Simulation summary

| Compound | Space group | Case | Method | Remark | Result |
|---|---|---|---|---|---|
| TiSi2 | Fddd | 0.2 at.% excess Ti, with a the shortest axis and c the longest | PBEsol + transition-state theory with r2SCAN vibrations | the same calculation in r2SCAN missed its lab check on diffusion in compounds; leaves out a mechanism that could be faster; a lower path may exist | E_a of the net-transport (non-tracer) diffusivity of Si along b at 300 °C 2.37 eV; log₁₀ of the b-axis Si diffusivity for net mass transport (not the tracer diffusivity) in cm²/s at 100 °C -33.6; log₁₀ of the b-axis Si diffusivity for net mass transport (not the tracer diffusivity) in cm²/s at 300 °C -22.4; log₁₀ of the b-axis Si diffusivity for net mass transport (not the tracer diffusivity) in cm²/s at 400 °C -19.3 |
| CoSi2 | Fm-3m | 0.2 at.% excess Co | PBEsol + transition-state theory with r2SCAN vibrations | the same calculation in r2SCAN missed its lab check on diffusion in compounds; a lower path may exist | activation energy for net-transport (not tracer) diffusion of Si at 300 °C 3.95 eV |
| SiTa2 | I4/mcm | Si-rich by 0.2 at.% | PBEsol + transition-state theory with r2SCAN vibrations | the same calculation in r2SCAN missed its lab check on diffusion in compounds; a lower path may exist | E_a of Si net-transport diffusivity (not tracer) at 300 °C, ⊥ c 5.02 eV; log10 of the mass-transport (not tracer) diffusion coefficient of Si in cm²/s at 100 °C in the basal plane -72.7; log10 of the mass-transport (not tracer) diffusion coefficient of Si in cm²/s at 300 °C in the basal plane -49.2; log10 of the mass-transport (not tracer) diffusion coefficient of Si in cm²/s at 400 °C in the basal plane -42.5 |
| RhSi | Pnma | 0.2 at.% excess Rh | r2SCAN + transition-state theory with r2SCAN vibrations | this method missed its lab check on diffusion in compounds; a lower path may exist | local Arrhenius slope −k_B ∂ln D/∂(1/T) at 300 °C for net-transport, non-tracer D of Si along c 1.51 eV; log₁₀(D_c / cm² s⁻¹) for net Si transport at 100 °C (non-tracer) -25.9; log₁₀(D_c / cm² s⁻¹) for net Si transport at 300 °C (non-tracer) -18.7; log₁₀(D_c / cm² s⁻¹) for net Si transport at 400 °C (non-tracer) -16.8; pre-exponential factor of the net-transport (non-tracer) diffusion coefficient of Si along the c axis 3e-06 cm²/s; V_a of D_Si parallel to the c-axis (net-transport diffusivity, not tracer) 0.63 atomic volumes |
| CaSi | Cmcm | stoichiometric crystal | r2SCAN + transition-state theory with r2SCAN vibrations | this method missed its lab check on diffusion in compounds; uses lower magnetic states in which it wasn't relaxed; a lower path may exist | local Arrhenius slope −k_B ∂ln D/∂(1/T) at 300 °C for net-transport, non-tracer D of Si along c 2.09 eV; log₁₀(D_c / cm² s⁻¹) for net Si transport at 100 °C (non-tracer) -30.1; log₁₀(D_c / cm² s⁻¹) for net Si transport at 300 °C (non-tracer) -20.2; log₁₀(D_c / cm² s⁻¹) for net Si transport at 400 °C (non-tracer) -17.5; pre-exponential factor of the net-transport (non-tracer) diffusion coefficient of Si along the c axis 0.01 cm²/s; V_a of D_Si parallel to the c-axis (net-transport diffusivity, not tracer) 0.86 atomic volumes |
| SiY | Cmcm | Y-rich by 0.2 at.% | r2SCAN + transition-state theory with r2SCAN vibrations | this method missed its lab check on diffusion in compounds; a lower path may exist | local Arrhenius slope −k_B ∂ln D/∂(1/T) at 300 °C for net-transport, non-tracer D of Si along c 1.27 eV; log₁₀(D_c / cm² s⁻¹) for net Si transport at 100 °C (non-tracer) -19.8; log₁₀(D_c / cm² s⁻¹) for net Si transport at 300 °C (non-tracer) -13.8; log₁₀(D_c / cm² s⁻¹) for net Si transport at 400 °C (non-tracer) -12.2; pre-exponential factor of the net-transport (non-tracer) diffusion coefficient of Si along the c axis 0.002 cm²/s; V_a of D_Si parallel to the c-axis (net-transport diffusivity, not tracer) 0.47 atomic volumes |
| Ni3Si | Pm-3m | stoichiometric crystal | PBEsol + transition-state theory with r2SCAN vibrations | the same calculation in r2SCAN missed its lab check on diffusion in compounds | activation energy for net-transport (not tracer) diffusion of Si at 300 °C 3.67 eV; lg D of Si at 100 °C, mass-transport diffusivity rather than tracer diffusivity, D in cm² s⁻¹ -49.5; lg D of Si at 300 °C, mass-transport diffusivity rather than tracer diffusivity, D in cm² s⁻¹ -32.2; lg D of Si at 400 °C, mass-transport diffusivity rather than tracer diffusivity, D in cm² s⁻¹ -27.4 |
| CaSi2 | R-3m | ideal stoichiometry | PBEsol + transition-state theory with r2SCAN vibrations | the same calculation in r2SCAN missed its lab check on diffusion in compounds; a lower path may exist | E_a of Si net-transport diffusivity (not tracer) at 300 °C, ⊥ c 1.13 eV; log10 of the mass-transport (not tracer) diffusion coefficient of Si in cm²/s at 100 °C in the basal plane -16.7; log10 of the mass-transport (not tracer) diffusion coefficient of Si in cm²/s at 300 °C in the basal plane -11.4; log10 of the mass-transport (not tracer) diffusion coefficient of Si in cm²/s at 400 °C in the basal plane -9.9 |
| HfSi2 | Cmcm | stoichiometric crystal | r2SCAN + transition-state theory with r2SCAN vibrations | this method missed its lab check on diffusion in compounds; a lower path may exist | E_a of the net-transport (non-tracer) diffusivity of Si along b at 300 °C 2.41 eV; log₁₀ of the b-axis Si diffusivity for net mass transport (not the tracer diffusivity) in cm²/s at 100 °C -33.7; log₁₀ of the b-axis Si diffusivity for net mass transport (not the tracer diffusivity) in cm²/s at 300 °C -22.4; log₁₀ of the b-axis Si diffusivity for net mass transport (not the tracer diffusivity) in cm²/s at 400 °C -19.2; pre-exponential factor of the net-transport (non-tracer) diffusion coefficient of Si along the b axis 0.06 cm²/s; activation volume for net-transport (non-tracer) diffusion of Si along the b axis 0.94 atomic volumes |
| HfSi | Pnma | Hf-rich by 0.2 at.% | PBEsol + transition-state theory with r2SCAN vibrations | the same calculation in r2SCAN missed its lab check on diffusion in compounds; a lower path may exist | E_a of the net-transport (non-tracer) diffusivity of Si along a at 300 °C 3.54 eV; log₁₀ of the a-axis Si diffusivity for net mass transport (not the tracer diffusivity) in cm²/s at 100 °C -50.3; log₁₀ of the a-axis Si diffusivity for net mass transport (not the tracer diffusivity) in cm²/s at 300 °C -33.6; log₁₀ of the a-axis Si diffusivity for net mass transport (not the tracer diffusivity) in cm²/s at 400 °C -29.0 |
| ZrSi2 | Cmcm | 0.2 at.% excess Zr | RPBE + transition-state theory with r2SCAN vibrations | the same calculation in r2SCAN missed its lab check on diffusion in compounds; a lower path may exist | E_a of the net-transport (non-tracer) diffusivity of Si along b at 300 °C 1.51 eV; log₁₀ of the b-axis Si diffusivity for net mass transport (not the tracer diffusivity) in cm²/s at 100 °C -23.3; log₁₀ of the b-axis Si diffusivity for net mass transport (not the tracer diffusivity) in cm²/s at 300 °C -16.2; log₁₀ of the b-axis Si diffusivity for net mass transport (not the tracer diffusivity) in cm²/s at 400 °C -14.2 |
| NiSi | Pnma | Ni-rich by 0.2 at.% | r2SCAN + transition-state theory with r2SCAN vibrations | this method missed its lab check on diffusion in compounds; a lower path may exist | E_a of the net-transport (non-tracer) diffusivity of Si along b at 300 °C 1.39 eV; log₁₀ of the b-axis Si diffusivity for net mass transport (not the tracer diffusivity) in cm²/s at 100 °C -22.7; log₁₀ of the b-axis Si diffusivity for net mass transport (not the tracer diffusivity) in cm²/s at 300 °C -16.4; log₁₀ of the b-axis Si diffusivity for net mass transport (not the tracer diffusivity) in cm²/s at 400 °C -14.6; pre-exponential factor of the net-transport (non-tracer) diffusion coefficient of Si along the b axis 6e-05 cm²/s; activation volume for net-transport (non-tracer) diffusion of Si along the b axis 0.73 atomic volumes |
| IrSi | Pnma | ideal stoichiometry | r2SCAN + transition-state theory with r2SCAN vibrations | this method missed its lab check on diffusion in compounds; the perfect crystal would probably distort at 0 K; a lower path may exist; the crystal distorts easily, so it may depend on the cell; may not be converged with the cell's size | local Arrhenius slope −k_B ∂ln D/∂(1/T) at 300 °C for net-transport, non-tracer D of Si along c 3.43 eV; log₁₀(D_c / cm² s⁻¹) for net Si transport at 100 °C (non-tracer) -50.4; log₁₀(D_c / cm² s⁻¹) for net Si transport at 300 °C (non-tracer) -34.2; log₁₀(D_c / cm² s⁻¹) for net Si transport at 400 °C (non-tracer) -29.7; pre-exponential factor of the net-transport (non-tracer) diffusion coefficient of Si along the c axis 0.0001 cm²/s; V_a of D_Si parallel to the c-axis (net-transport diffusivity, not tracer) 1.00 atomic volumes |
| Ru2Si | Pnma | Ru-rich by 0.2 at.% | RPBE + transition-state theory with r2SCAN vibrations | the same calculation in r2SCAN missed its lab check on diffusion in compounds; a lower path may exist | E_a of the net-transport (non-tracer) diffusivity of Si along a at 300 °C 4.25 eV; log₁₀ of the a-axis Si diffusivity for net mass transport (not the tracer diffusivity) in cm²/s at 100 °C -55.2; log₁₀ of the a-axis Si diffusivity for net mass transport (not the tracer diffusivity) in cm²/s at 300 °C -35.8; log₁₀ of the a-axis Si diffusivity for net mass transport (not the tracer diffusivity) in cm²/s at 400 °C -30.2 |
| NbSi2 | P6222 | Si-rich by 0.2 at.% | r2SCAN + transition-state theory with r2SCAN vibrations | this method missed its lab check on diffusion in compounds; a lower path may exist | local Arrhenius slope −k_B ∂ln D/∂(1/T) at 300 °C for net-transport, non-tracer D of Si along c 2.64 eV; log₁₀(D_c / cm² s⁻¹) for net Si transport at 100 °C (non-tracer) -37.3; log₁₀(D_c / cm² s⁻¹) for net Si transport at 300 °C (non-tracer) -24.8; log₁₀(D_c / cm² s⁻¹) for net Si transport at 400 °C (non-tracer) -21.3; pre-exponential factor of the net-transport (non-tracer) diffusion coefficient of Si along the c axis 0.03 cm²/s; V_a of D_Si parallel to the c-axis (net-transport diffusivity, not tracer) 0.02 atomic volumes |
| Hf2Si | I4/mcm | Hf-rich by 0.2 at.% | r2SCAN + transition-state theory with r2SCAN vibrations | this method missed its lab check on diffusion in compounds; a lower path may exist | E_a of Si net-transport diffusivity (not tracer) at 300 °C, ⊥ c 5.92 eV; log10 of the mass-transport (not tracer) diffusion coefficient of Si in cm²/s at 100 °C in the basal plane -81.3; log10 of the mass-transport (not tracer) diffusion coefficient of Si in cm²/s at 300 °C in the basal plane -53.4; log10 of the mass-transport (not tracer) diffusion coefficient of Si in cm²/s at 400 °C in the basal plane -45.6; frequency factor D_0 for net silicon transport perpendicular to the c axis (not tracer diffusion) 0.05 cm²/s; activation volume for net-transport (non-tracer) diffusion of Si in the basal plane 0.77 atomic volumes |